First-principles data

According to r²SCAN molecular dynamics, the recoil ejection of HfBr from the surface of hydroxylated monoclinic HfO2(001), with 7.6 bridging OH per nm², then modified (OH replaced by Br: 0.9 per nm²) (17.0 eV kick of the HfBr group as a whole away from the surface along its normal, attached through 6 Hf-O bonds, Hf 2.44 Å below the topmost atom, 1.06 nm² cell at 0 K, one trajectory, fragment = kicked atoms with any co-departing ligands, minus dropped ones) (remark: may be off, as the trajectory didn't conserve energy well) has a total on-site magnetic moment of the departing fragment's atoms at 14.8 fs of 0.00 μ_B, a total on-site magnetic moment of the departing fragment's atoms at 31.3 fs of 0.00 μ_B, a total on-site magnetic moment of the departing fragment's atoms at 47.8 fs of 0.00 μ_B, a total on-site magnetic moment of the departing fragment's atoms at 65.8 fs of 0.00 μ_B, a total on-site magnetic moment of the departing fragment's atoms at 88.3 fs of 0.00 μ_B and a total on-site magnetic moment of the departing fragment's atoms at 115.3 fs of 0.00 μ_B.
According to r²SCAN molecular dynamics, the recoil ejection of MoH from the surface of initially clean Mo(110) surface with H at a coverage of 7.2 × 10¹⁴ cm⁻² (whole MoH group kicked away from the surface along its normal, ligands shared with neighbours included, 10 Mo-Mo, 1 Mo-H and 2 H-Mo surface bonds, Mo 1.11 Å below the topmost atom, 0.84 nm² slab cell at 0 K, single trajectory, 8.089 eV recoil, fragment = kicked atoms and clinging ligands, less whatever has broken away) has a total on-site magnetic moment of the departing fragment's atoms at 145.93 fs of 4.46 μ_B and a total on-site magnetic moment of the departing fragment's atoms at 196.18 fs of 4.53 μ_B.
At the r²SCAN molecular dynamics level, the recoil ejection of GeH from the surface of Si0.5Ge0.5(100), with OH on each dimer's Si and H on its Ge, on alternate sides of the row (kick along the outward normal to the group GeH as a whole, which has 3 Ge-Si bonds to the surface and whose Ge lies 2.14 Å below the highest atom, 1.22 nm² cell at 0 K, one trajectory after a recoil of 8.597 eV, the departing fragment being the kicked atoms with any ligands that hung on them, less any that have broken away) shows a total on-site magnetic moment of the departing fragment's atoms at 149.59 fs of 0.70 μ_B and a total on-site magnetic moment of the departing fragment's atoms at 193.55 fs of 0.76 μ_B.